Calculated properties

N on O's site in amorphous InGaZnO4 of low density (5.53 g/cm³), mean over sites
functional: HISS
remark: a learned potential made the glass; not checked against measurements, and a related check on crystals missed
transition level ε(+1/−1) measured down from the CBM: 1.25 eV
transition level ε(+1/−1) measured from the VBM: 2.15 eV